DFT results

[DFT-r2SCAN] rhombohedral BeSiO₃ in R3̄c, #167: volume per atom = 7.3 Å³/atom
[r2SCAN+rVV10] RuSbTe4 in P2/m, no spin: volume per atom = 27.6 Å³/atom
[DFT-HSE06] tetragonal Zn₄SbAsI₂ in I4̄, #82: volume per atom = 29.9 Å³/atom
[DFT-r2SCAN] tetragonal Sr₂TaP₂ in P4/nmm, #129: volume per atom = 26.1 Å³/atom
[DFT-r2SCAN] Li2Nb3O3 in Cm: volume per atom = 11.1 Å³/atom
[DFT-r2SCAN] triclinic Sr₃Y₂Sb₄ in P1, #1: volume per atom = 33.3 Å³/atom
[DFT-r2SCAN] orthorhombic Sr₃Y₂Si₃ in Pnma, #62: volume per atom = 29.5 Å³/atom
[DFT-HSE06] LiNbO3-type FeScO3 in R3c: volume per atom = 10.8 Å³/atom
[r2SCAN+rVV10] monoclinic BiNb₂O₇ in P2₁/c, #14: volume per atom = 13.5 Å³/atom
[DFT-r2SCAN] orthorhombic FeSi₃ in Fmmm, #69: volume per atom = 13.3 Å³/atom
[r2SCAN+U] monoclinic Ni₂InGaO₅ in P2, #3: volume per atom = 10.8 Å³/atom
[DFT-r2SCAN] orthorhombic CuZn₃O₃ in P2₁2₁2, #18: volume per atom = 11.7 Å³/atom